Calculated properties

According to r2SCAN, TaNiSi₂ (tantalum nickel silicide) (#123) has a density of states within about 0.2 eV of the Fermi level of 0.557 states/eV per atom and a mean Fermi velocity of 4.485 10⁵ m/s. According to PET-OMat-S (machine-learned potential), MoCoNiSi6 (Imm2) (remark: without LO-TO splitting) has a highest zone-center phonon of 398 cm-1.